First-principles data

Formula & System & Method & Closest Cl(ads)–Si(surf) contact [Å] \\
\hline
atomic Cl adsorbed on Si-terminated CoSi2(111) precovered with 16.1 Si per nm² & surface cell area 1.12 nm² & rev-vdW-DF2 & 2.08 \\